Calculated properties

Task: estimate the DFT (r2SCAN) result for ZnCu2Ag in P4/mmm.
Answer: average DOS within approximately ±0.2 eV of the Fermi level 0.276 states/eV per atom and average Fermi velocity 10.87 10⁵ m/s